DFT results

amorphous InGaZnO4 of low density (5.24 g/cm³), O atom (bonded to 1 In, 1 Ga and 1 Zn; 3.32 Å from the defect) at an O vacancy (charge 0; the missing O was bonded to 3 In and 1 Zn; nearest metals In at 1.5 Å, In at 2.0 Å, Zn at 2.8 Å, In at 2.8 Å and In at 3.3 Å) / r2SCAN (remark: such values missed their lab check; a learned potential made the glass) / oxygen-17 quadrupolar coupling C_Q: 5.37 MHz / asymmetry ηQ of the quadrupole coupling tensor: 0.31
amorphous oxide with a metal composition of In:Ga:Zn = 10:1:1, O atom (bonded to 3 In and 1 Zn; 3.79 Å from the defect) at an O vacancy holding two H (charge +2; as one H on metal and a hydroxyl; the missing O was bonded to 4 In; nearest metals In at 2.1 Å, In at 2.2 Å, In at 2.3 Å, In at 2.3 Å and In at 3.4 Å) / HSE06 on r2SCAN geometries (remark: such values missed their lab check; a learned potential made the glass) / oxygen-17 quadrupolar coupling C_Q: -2.32 MHz